Relaxed structures from a DFT study of CH3CHCH2 adsorbed on Si-terminated PtSi(011) (axes b < a < c) precovered with 15.8 Si per nm²

They can include metastable forms and reference structures, such as a clean host or a free molecule. Learned potentials proposed many of the starting structures, and made any amorphous part.

A slab (C3H6Pt48Si73), relaxed in rev-vdW-DF2 with the first 48 atoms held:
130
Lattice="13.2958 0 0 -5.9615 11.8844 0 0 0 27.5" pbc="T T F"
Si 6.135 1.099 6
Si 12.101 1.52 6
Si 1.321 4.07 6
Si 7.286 4.491 6
Si -3.494 7.041 6
Si 2.472 7.462 6
Si 4.988 10.012 6
Si -2.342 10.433 6
Pt 3.877 0.831 6.859
Pt 8.06 2.352 6.859
Pt -0.938 3.802 6.859
Pt 3.245 5.323 6.859
Pt 7.544 6.773 6.859
Pt -1.569 8.294 6.859
Pt 2.729 9.744 6.859
Pt 6.912 11.265 6.859
Pt 10.164 0.376 7.21
Pt 1.167 1.826 7.21
Pt 5.35 3.347 7.21
Pt 9.648 4.797 7.21
Pt 0.535 6.318 7.21
Pt 4.834 7.768 7.21
Pt -4.279 9.289 7.21
Pt 0.019 10.739 7.21
Si 7.906 0.108 8.069
Si 10.422 2.658 8.069
Si 3.091 3.079 8.069
Si 5.607 5.629 8.069
Si -1.723 6.051 8.069
Si 0.793 8.601 8.069
Si 6.758 9.022 8.069
Si -4.021 11.572 8.069
Si 4.608 0.151 9.099
Si 7.124 2.701 9.099
Si -0.206 3.122 9.099
Si 2.31 5.672 9.099
Si 8.275 6.093 9.099
Si -2.505 8.643 9.099
Si 3.461 9.065 9.099
Si 5.977 11.615 9.099
Pt 0.567 0.984 9.958
Pt 4.866 2.433 9.958
Pt 9.049 3.955 9.958
Pt 0.051 5.405 9.958
Pt 4.234 6.926 9.958
Pt 8.533 8.376 9.958
Pt -0.58 9.897 9.958
Pt 3.719 11.347 9.958
Pt 6.946 0.441 10.268
Pt 11.164 1.964 10.343
Pt 2.125 3.4 10.313
Pt 6.35 4.941 10.278
Pt -2.694 6.36 10.298
Pt 1.503 7.906 10.325
Pt 5.807 9.347 10.288
Pt -3.297 10.866 10.324
Si 8.894 1.695 11.078
Si 4.087 4.653 11.12
Si 6.605 7.212 11.149
Si -0.756 7.631 11.118
Si 7.739 10.614 11.085
Si 2.892 1.289 11.167
Si -1.91 4.262 11.183
Si 1.779 10.191 11.157
Si 5.508 1.763 12.232
Si 8.072 4.276 12.248
Si 3.208 7.225 12.159
Si 9.291 7.636 12.235
Si -1.583 10.229 12.175
Si 4.41 10.624 12.214
Si -0.374 1.323 12.255
Si 0.707 4.661 12.252
Pt 5.763 4.052 13.025
Pt 5.236 8.403 12.988
Pt 0.37 11.419 12.953
Pt 0.961 6.92 13.134
Pt 10.628 1.006 13.152
Pt 7.813 1.963 13.235
Pt 1.544 2.609 13.198
Pt 10.043 5.515 13.194
Pt -3.803 9.936 13.169
Pt 3.053 5.022 13.317
Pt -1.677 8.02 13.318
Pt 6.726 10.884 13.272
Pt 3.613 0.554 13.375
Pt -1.235 3.481 13.446
Pt 7.333 6.455 13.417
Pt 2.552 9.375 13.388
Si 9.679 3.178 14.138
Si 4.895 6.282 14.135
Si 1.276 0.291 14.202
Si 3.902 2.868 14.192
Si 7.602 8.79 14.197
Si 0.207 9.329 14.214
Si 2.73 11.702 14.189
Si -0.977 5.792 14.254
Si -0.375 11.837 15.322
Si 4.298 8.683 15.372
Si 7.248 1.585 15.615
Si 10.852 0.558 15.669
Si 1.027 2.092 15.715
Si 6.556 5.444 15.671
Si 10.198 5.805 15.706
Si 1.079 6.515 15.667
Si -3.489 9.805 15.687
Si 5.998 10.318 15.666
Si -1.288 2.626 15.793
Si 3.313 0.083 15.933
Si 2.994 5.165 15.86
Si -1.578 8.437 15.875
Si 1.98 8.728 15.925
Si 8.186 7.035 15.984
Si 4.034 3.135 16.545
Si 9.912 3.606 16.454
Si 4.684 6.684 16.604
Si 2.757 11.825 16.582
Si 0.112 9.957 16.681
Si 6.432 3.421 16.813
Si -1.031 6.349 16.865
Si 7.814 9.207 16.863
Si 2.524 1.628 17.534
C 9.009 3.253 18.114
H 9.08 2.161 18.259
C 7.543 3.704 18.373
H 7.537 4.794 18.553
H 9.661 3.712 18.883
H 6.911 1.905 19.447
C 6.982 2.993 19.613
H 5.977 3.361 19.867
H 7.634 3.153 20.487

A slab (C3H6Pt48Si73), relaxed in rev-vdW-DF2 with the first 48 atoms held:
130
Lattice="13.2958 0 0 -5.9615 11.8844 0 0 0 27.5" pbc="T T F"
Si 6.135 1.099 6
Si 12.101 1.52 6
Si 1.321 4.07 6
Si 7.286 4.491 6
Si -3.494 7.041 6
Si 2.472 7.462 6
Si 4.988 10.012 6
Si -2.342 10.433 6
Pt 3.877 0.831 6.859
Pt 8.06 2.352 6.859
Pt -0.938 3.802 6.859
Pt 3.245 5.323 6.859
Pt 7.544 6.773 6.859
Pt -1.569 8.294 6.859
Pt 2.729 9.744 6.859
Pt 6.912 11.265 6.859
Pt 10.164 0.376 7.21
Pt 1.167 1.826 7.21
Pt 5.35 3.347 7.21
Pt 9.648 4.797 7.21
Pt 0.535 6.318 7.21
Pt 4.834 7.768 7.21
Pt -4.279 9.289 7.21
Pt 0.019 10.739 7.21
Si 7.906 0.108 8.069
Si 10.422 2.658 8.069
Si 3.091 3.079 8.069
Si 5.607 5.629 8.069
Si -1.723 6.051 8.069
Si 0.793 8.601 8.069
Si 6.758 9.022 8.069
Si -4.021 11.572 8.069
Si 4.608 0.151 9.099
Si 7.124 2.701 9.099
Si -0.206 3.122 9.099
Si 2.31 5.672 9.099
Si 8.275 6.093 9.099
Si -2.505 8.643 9.099
Si 3.461 9.065 9.099
Si 5.977 11.615 9.099
Pt 0.567 0.984 9.958
Pt 4.866 2.433 9.958
Pt 9.049 3.955 9.958
Pt 0.051 5.405 9.958
Pt 4.234 6.926 9.958
Pt 8.533 8.376 9.958
Pt -0.58 9.897 9.958
Pt 3.719 11.347 9.958
Pt 6.955 0.445 10.278
Pt 11.133 1.945 10.326
Pt 2.12 3.399 10.252
Pt 6.36 4.923 10.295
Pt -2.701 6.365 10.287
Pt 1.511 7.915 10.336
Pt 5.815 9.357 10.297
Pt -3.3 10.87 10.322
Si 4.086 4.639 11.027
Si 8.882 1.698 11.131
Si -1.926 4.249 11.13
Si 6.588 7.206 11.137
Si -0.756 7.64 11.103
Si 2.908 1.281 11.155
Si 1.783 10.205 11.181
Si 7.737 10.616 11.158
Si -0.437 1.272 12.185
Si 0.762 4.742 12.191
Si 3.232 7.2 12.185
Si 9.268 7.596 12.211
Si -1.563 10.242 12.195
Si 4.417 10.62 12.246
Si 5.587 1.801 12.279
Si 8.07 4.257 12.306
Pt 1.524 2.499 12.972
Pt 5.227 8.391 12.995
Pt 0.416 11.491 12.998
Pt 10.08 5.491 13.149
Pt -3.862 9.868 13.074
Pt 10.681 0.992 13.209
Pt 3.075 4.919 13.183
Pt 0.985 6.984 13.161
Pt -1.073 3.536 13.301
Pt -1.704 8.012 13.29
Pt 3.583 0.486 13.386
Pt 8.006 2.018 13.357
Pt 7.32 6.394 13.366
Pt 2.561 9.39 13.435
Pt 6.744 10.909 13.401
Pt 5.902 3.815 13.734
Si 4.93 6.135 14.123
Si 9.982 3.186 14.234
Si -0.969 5.829 14.233
Si 7.548 8.719 14.171
Si 0.204 9.311 14.185
Si 1.242 0.416 14.271
Si 3.718 2.803 14.261
Si 2.675 11.712 14.272
Si 5.493 0.143 15.237
Si 0.51 3.102 15.309
Si 4.203 8.542 15.337
Si 11.017 0.391 15.635
Si -3.607 9.523 15.585
Si 2.483 4.862 15.662
Si 10.074 5.592 15.684
Si 1.031 6.69 15.691
Si 5.966 10.075 15.735
Si 7.952 6.649 15.835
Si -1.64 8.328 15.848
Si -2.757 11.656 15.83
Si 5.891 2.538 15.888
Si 6.227 5.076 16.035
Si 8.175 1.975 16.053
Si 1.946 8.935 16.069
Si 4.286 6.427 16.478
Si 1.776 1.447 16.612
Si -0.102 10.05 16.573
Si 2.932 11.671 16.628
Si 12.009 2.276 16.691
Si 3.585 2.972 16.706
Si 9.923 3.447 16.662
Si -1.107 6.2 16.769
Si 7.762 8.839 16.77
H -5.597 11.755 17.875
C 0.72 0.893 18.1
C -0.489 1.814 18.377
H -0.115 2.773 18.785
H 11.411 0.248 18.983
H 1.37 0.811 18.99
C 11.834 1.186 19.379
H 10.995 1.861 19.607
H 12.346 0.948 20.326

A slab (C3H6Pt48Si73), relaxed in rev-vdW-DF2 with the first 48 atoms held:
130
Lattice="13.2958 0 0 -5.9615 11.8844 0 0 0 27.5" pbc="T T F"
Si 6.135 1.099 6
Si 12.101 1.52 6
Si 1.321 4.07 6
Si 7.286 4.491 6
Si -3.494 7.041 6
Si 2.472 7.462 6
Si 4.988 10.012 6
Si -2.342 10.433 6
Pt 3.877 0.831 6.859
Pt 8.06 2.352 6.859
Pt -0.938 3.802 6.859
Pt 3.245 5.323 6.859
Pt 7.544 6.773 6.859
Pt -1.569 8.294 6.859
Pt 2.729 9.744 6.859
Pt 6.912 11.265 6.859
Pt 10.164 0.376 7.21
Pt 1.167 1.826 7.21
Pt 5.35 3.347 7.21
Pt 9.648 4.797 7.21
Pt 0.535 6.318 7.21
Pt 4.834 7.768 7.21
Pt -4.279 9.289 7.21
Pt 0.019 10.739 7.21
Si 7.906 0.108 8.069
Si 10.422 2.658 8.069
Si 3.091 3.079 8.069
Si 5.607 5.629 8.069
Si -1.723 6.051 8.069
Si 0.793 8.601 8.069
Si 6.758 9.022 8.069
Si -4.021 11.572 8.069
Si 4.608 0.151 9.099
Si 7.124 2.701 9.099
Si -0.206 3.122 9.099
Si 2.31 5.672 9.099
Si 8.275 6.093 9.099
Si -2.505 8.643 9.099
Si 3.461 9.065 9.099
Si 5.977 11.615 9.099
Pt 0.567 0.984 9.958
Pt 4.866 2.433 9.958
Pt 9.049 3.955 9.958
Pt 0.051 5.405 9.958
Pt 4.234 6.926 9.958
Pt 8.533 8.376 9.958
Pt -0.58 9.897 9.958
Pt 3.719 11.347 9.958
Pt 6.943 0.456 10.29
Pt 11.152 1.96 10.286
Pt 2.107 3.386 10.291
Pt 6.362 4.928 10.284
Pt -2.677 6.397 10.341
Pt 1.502 7.908 10.281
Pt -3.302 10.872 10.281
Pt 5.829 9.37 10.382
Si 2.91 1.281 11.09
Si 8.882 1.699 11.123
Si -1.928 4.256 11.102
Si 4.101 4.613 11.058
Si 6.573 7.213 11.139
Si 1.748 10.209 11.076
Si -0.745 7.641 11.23
Si 7.73 10.637 11.258
Si -0.39 1.222 12.222
Si 0.718 4.638 12.191
Si 3.311 7.201 12.183
Si 9.267 7.563 12.205
Si -1.547 10.204 12.214
Si 4.435 10.502 12.202
Si 5.575 1.811 12.312
Si 8.031 4.263 12.275
Pt 10.584 0.877 12.931
Pt -3.906 9.834 12.938
Pt 0.918 6.881 13.005
Pt 1.503 2.566 13.131
Pt 0.405 11.502 13.057
Pt 3.129 4.991 13.207
Pt 10.11 5.544 13.218
Pt 5.253 8.447 13.24
Pt 2.468 9.307 13.198
Pt 3.562 0.488 13.251
Pt -1.23 3.385 13.258
Pt 7.299 6.352 13.33
Pt 8.007 2.043 13.362
Pt -1.682 8.059 13.556
Pt 6.759 10.972 13.704
Pt 5.877 3.771 13.886
Si -0.867 5.692 14.145
Si 2.692 11.632 14.132
Si 9.854 3.294 14.242
Si 7.583 8.7 14.188
Si 0.264 9.314 14.249
Si 3.695 2.783 14.269
Si 4.978 6.123 14.25
Si 1.366 0.382 14.358
Si 2.317 6.133 15.297
Si 11.153 0.21 15.37
Si -3.183 9.228 15.39
Si -0.294 11.793 15.403
Si 0.881 2.556 15.603
Si 11.835 2.408 15.656
Si 9.973 5.473 15.745
Si 2.289 8.535 15.655
Si 4.653 8.574 15.672
Si -2.632 11.465 15.668
Si 7.869 6.438 15.796
Si 8.261 1.843 15.974
Si 5.949 2.388 15.967
Si 6.161 4.887 16.2
Si -1.223 8.291 16.189
Si 6.338 10.137 16.176
Si -1.135 5.99 16.453
Si 3.091 11.518 16.464
Si 4.401 6.423 16.632
Si 8.174 8.632 16.618
Si 3.553 2.61 16.661
Si 1.912 4.374 16.742
Si 0.554 9.821 16.724
Si 9.937 3.337 16.759
Si 1.947 0.872 17.121
H -0.985 4.181 18.106
C -0.501 5.173 18.063
C 1.013 5.005 18.316
H 1.458 6.006 18.475
H -0.948 5.767 18.884
H 0.876 3.126 19.423
C 1.262 4.148 19.563
H 2.335 4.073 19.794
H 0.753 4.582 20.44

A slab (Pt48Si73), relaxed in rev-vdW-DF2 with the first 48 atoms held:
121
Lattice="13.2958 0 0 -5.9615 11.8844 0 0 0 27.5" pbc="T T F"
Si 6.135 1.099 6
Si 12.101 1.52 6
Si 1.321 4.07 6
Si 7.286 4.491 6
Si -3.494 7.041 6
Si 2.472 7.462 6
Si 4.988 10.012 6
Si -2.342 10.433 6
Pt 3.877 0.831 6.859
Pt 8.06 2.352 6.859
Pt -0.938 3.802 6.859
Pt 3.245 5.323 6.859
Pt 7.544 6.773 6.859
Pt -1.569 8.294 6.859
Pt 2.729 9.744 6.859
Pt 6.912 11.265 6.859
Pt 10.164 0.376 7.21
Pt 1.167 1.826 7.21
Pt 5.35 3.347 7.21
Pt 9.648 4.797 7.21
Pt 0.535 6.318 7.21
Pt 4.834 7.768 7.21
Pt -4.279 9.289 7.21
Pt 0.019 10.739 7.21
Si 7.906 0.108 8.069
Si 10.422 2.658 8.069
Si 3.091 3.079 8.069
Si 5.607 5.629 8.069
Si -1.723 6.051 8.069
Si 0.793 8.601 8.069
Si 6.758 9.022 8.069
Si -4.021 11.572 8.069
Si 4.608 0.151 9.099
Si 7.124 2.701 9.099
Si -0.206 3.122 9.099
Si 2.31 5.672 9.099
Si 8.275 6.093 9.099
Si -2.505 8.643 9.099
Si 3.461 9.065 9.099
Si 5.977 11.615 9.099
Pt 0.567 0.984 9.958
Pt 4.866 2.433 9.958
Pt 9.049 3.955 9.958
Pt 0.051 5.405 9.958
Pt 4.234 6.926 9.958
Pt 8.533 8.376 9.958
Pt -0.58 9.897 9.958
Pt 3.719 11.347 9.958
Pt 6.943 0.459 10.294
Pt 11.153 1.953 10.281
Pt 2.108 3.4 10.295
Pt 6.353 4.928 10.295
Pt -2.682 6.389 10.312
Pt 1.518 7.908 10.261
Pt -3.301 10.876 10.289
Pt 5.83 9.369 10.374
Si 2.905 1.291 11.084
Si 8.887 1.696 11.133
Si -1.932 4.252 11.096
Si 4.096 4.611 11.097
Si 6.574 7.211 11.146
Si 1.748 10.21 11.07
Si -0.738 7.636 11.187
Si 7.739 10.63 11.249
Si -0.379 1.213 12.229
Si 0.722 4.636 12.202
Si 3.314 7.174 12.198
Si 9.273 7.582 12.209
Si -1.552 10.222 12.207
Si 4.43 10.493 12.2
Si 5.551 1.783 12.304
Si 8.025 4.239 12.268
Pt 10.59 0.869 12.935
Pt 0.907 6.898 12.946
Pt -3.911 9.865 12.978
Pt 1.516 2.564 13.139
Pt 0.406 11.493 13.056
Pt 3.555 0.483 13.232
Pt -1.227 3.371 13.233
Pt 10.083 5.515 13.17
Pt 5.272 8.428 13.208
Pt 2.476 9.285 13.173
Pt 3.116 4.99 13.268
Pt 7.321 6.341 13.346
Pt 8.008 2.03 13.371
Pt -1.716 8.068 13.474
Pt 6.761 10.954 13.673
Pt 5.855 3.753 13.809
Si -0.913 5.734 14.059
Si 2.694 11.604 14.128
Si 5 6.127 14.239
Si 7.6 8.684 14.185
Si 0.261 9.284 14.223
Si 3.686 2.776 14.323
Si 9.876 3.261 14.257
Si 1.362 0.377 14.378
Si 11.157 0.166 15.365
Si -3.135 9.232 15.435
Si 2.314 5.956 15.482
Si -0.182 11.68 15.466
Si 11.89 2.351 15.647
Si 0.946 2.698 15.616
Si 2.26 8.371 15.574
Si -2.546 11.508 15.649
Si 4.614 8.497 15.654
Si 10.092 5.407 15.755
Si 7.965 6.375 15.797
Si 5.997 2.331 15.933
Si 8.309 1.808 15.991
Si 6.206 4.83 16.133
Si -1.191 8.108 16.109
Si 6.323 10.056 16.128
Si -0.905 5.773 16.375
Si 3.091 11.463 16.455
Si 4.435 6.341 16.623
Si 8.189 8.593 16.599
Si 3.588 2.61 16.694
Si 0.567 9.643 16.687
Si 10.009 3.283 16.771
Si 1.87 0.848 17.024
Si 1.19 4.614 17.099
